First-principles data

nickel(II) antimonate [P4₂/mnm, tetragonal], start: r²SCAN by G0W0@r²SCAN => energy separation between spin-up and spin-down conduction band edges from one-shot GW on r2SCAN 0.00 eV, valence band edge spin splitting (G0W0 on r2SCAN) 0.00 eV